Simulation summary

When Cs3KHf2O6 [P63/mcm] is calculated with r2SCAN meta-GGA, the atomic volume is 17.7 Å3/atom.
We ran r2SCAN meta-GGA on K1 Nb6 S8 [P$\bar{3}$] and found that its atomic volume is 18.4 Å3/atom.
We ran r²SCAN+rVV10 on Ag1 As1 Ge1 O5 [Pna2$_1$] and found that its atomic volume is 12.5 Å3/atom.
We ran r²SCAN+rVV10 on As1 Cs1 Sb1 [I$\bar{4}$] and found that its atomic volume is 42.8 Å3/atom.
We ran r2SCAN meta-GGA on Cd2 S1 Se7 Si3 [Cm] and found that its atomic volume is 29.1 Å3/atom.
We ran HSE06 hybrid DFT on Al1 Na1 P2 Si7 [R3m] and found that its atomic volume is 20.6 Å3/atom.
When C2H4B7N7 [Pm] is calculated with r²SCAN+rVV10, the atomic volume is 8.5 Å3/atom.
When Ge1 S2 Sn1 [R3m] is calculated with r2SCAN meta-GGA, the atomic volume is 27.5 Å3/atom.
When HfTiGe4 [F222] is calculated with r2SCAN meta-GGA, the atomic volume is 16.8 Å3/atom.
We ran r²SCAN+rVV10 on Fe2 Ru1 Se3 Te3 [Pmn2$_1$] and found that its atomic volume is 19.3 Å3/atom.
We ran r2SCAN meta-GGA on MgIr2Sn2 [P-3m1] and found that its atomic volume is 18.8 Å3/atom.
When Pb2Re2O9 [I-4] is calculated with r2SCAN meta-GGA, the atomic volume is 19.9 Å3/atom.